Calculated properties

[transition-state theory on optB88-vdW//r2SCAN+rVV10 (no better than guessing on published processes)] clean Mo(110) vs. β-Si3N4(0001) bearing 6.0 OH/nm² and 6.0 NH/nm², initial uptake of MoCl5 after the inhibitor ethanol (100 Pa; a full layer wherever it stays), precursor at 10 Pa (remark: r2SCAN+rVV10 missed its lab check on sticking probabilities; first steps on ideal surfaces, not a film's selectivity; the limits are for a further step that takes 1 s or no time; the slab has a lower form; this approach missed its lab check on selectivity; uptake on Mo(110) is rough; uptake on hydroxylated Si3N4 may be too high): lower limit of log10 of the uptake rate on Mo(110) over that on hydroxylated Si3N4 (250 °C) = 0.0, upper limit of log10 of the uptake rate on Mo(110) over that on hydroxylated Si3N4 (250 °C) = 4.1